First-principles data

Within r2SCAN+rVV10 with HSE06 band edges, Fm-3m LiCl(100) on P42/mnm SnO2(100) is found to have a valence band discontinuity ΔEv (positive if higher in LiCl) of 0.505 eV and a conduction band discontinuity ΔEc (positive if higher in LiCl) of 5.55 eV.